Computed values

Calculations on Bi$_{4}$V$_{2}$O$_{11}$ (space group #2) with DFT (PBEsol) yield a calculated largest E$_{g}$ near the Fermi energy of 2.041 eV and a calculated HOMO-LUMO gap of 2.041 eV.

Calculations on As at the S position (next to 2 Be) in BeHgZnS$_{3}$ (space group #44) (1 out of 15) with PBEsol0 (remark: doubtful) yield a calculated largest E$_{g}$ near the Fermi energy of 1.417 eV.